near-interface Ge dangling-bond defect backed by one Ge and two Si at SiO2 on relaxed Si0.5Ge0.5(001), 0.9 Å into the Si0.5Ge0.5 from interface 1 | HISS (remark: one site in one model; one charge is only metastable; the same calculation in HSE06 failed its lab check on Si and SiC) | ε(+1/0) − E_VBM, Si0.5Ge0.5 -0.32 eV